Simulation summary

PBEsol run on AlN, (110) film, thickness of about 11 Å, with substitution of the outermost Al by Sc finished: theoretical band gap = 1.61 eV